Simulation summary

formula  space group  system  functional  ionisation energy [eV]
(010) GaTeBr surface  Pnnm, no. 58  -  r2SCAN+D4  6.6
CsNbO3  I4/mmm  (110) surface  r2SCAN+rVV10  3.4